compound, symmetry, functional, calculated band gap [eV]
Ba3Nb16O23, Cmmm, DFT-r2SCAN, 0.00
CO5Ti4, #12, DFT-PBEsol, 0.00
Sb2Sc3Se, #71, r²SCAN+rVV10, 0.00
AgO8V3, #11, DFT-r2SCAN, 0.96